DFT results

According to r²SCAN+U, Ba4FeRe2O12 in C2/m has a net moment of 0.00 μB per atom.

According to r²SCAN+rVV10, strontium neptunium telluride (Sr2NpTe4) in Pbam, orthorhombic has a net moment of 0.00 μB per atom.

At the r2SCAN level, sodium copper uranium sulfide (Na3Cu2US6) in C2/m, monoclinic shows a net moment of 0.07 μB per atom.

At the r²SCAN+U level, zinc nickel vanadium oxide (ZnNiVO4) in Imma, orthorhombic shows a net moment of 0.43 μB per atom.

According to r²SCAN+U, strontium plutonium oxide (SrPu4O12) in C2/m, monoclinic has a net moment of 0.59 μB per atom.

According to r²SCAN+rVV10, rubidium cerium protactinium selenide (Rb2CePaSe4) in P2/m, monoclinic has a net moment of 0.38 μB per atom.

At the r2SCAN level, NiRh5Ir6 intermetallic in Immm, orthorhombic shows a net moment of 0.14 μB per atom.

According to r2SCAN, Sr2CoScPO3 in P4/nmm has a net moment of 0.08 μB per atom.

At the r2SCAN level, CuGe2O7Rb4 in P-1, triclinic shows a net moment of 0.00 μB per atom.

According to r2SCAN, Hf6Co23 intermetallic in Fm-3m, cubic has a net moment of 1.15 μB per atom. Experimentally, it has a saturation moment per atom of 0.523 μB (Th6Mn23 type).

According to r2SCAN, NbCo4Ru intermetallic in F-43m, cubic has a net moment of 1.25 μB per atom.

At the r²SCAN+rVV10 level, lithium thallium protactinium telluride (LiTl3Pa2Te6) in C2/m, monoclinic shows a net moment of 0.00 μB per atom.